First-principles data

According to HSE06, a Ge atom occupying a P lattice site (GeP) in ordered In$_{0.5}$Al$_{0.5}$P in #115 has a minimum Ge–Al interatomic distance in charge state +1 of 2.47 Å, an off-centre displacement of the Ge atom at charge +1 of 0.25 Å, a minimum Ge–Al interatomic distance in charge state 0 of 2.45 Å, an off-centre displacement of the Ge atom at charge 0 of 0.14 Å, a minimum Ge–Al interatomic distance in charge state -1 of 2.42 Å and an off-centre displacement of the Ge atom at charge -1 of 0.04 Å.